Calculated properties

formula  case  method  remark  Franck–Condon level for 0 → -1 above the valence band top of 4H-SiC [eV]  energy gained by relaxing the defect in charge state -1 from the geometry of charge state 0 [eV]  Franck–Condon level for -1 → 0 above the valence band top of 4H-SiC [eV]  energy gained by relaxing the defect in charge state 0 from the geometry of charge state -1 [eV]  mass-weighted displacement ΔQ between charge states 0 and -1 [amu^½ Å]
unsaturated bond on a Si atom bonded to three C atoms, close to the interface of SiO2 on 4H-SiC(11-20)  depth 0.8 Å in 4H-SiC, interface 2  HSE06  one site in one model; this method failed its lab check  3.51  0.57  2.15  0.79  1.8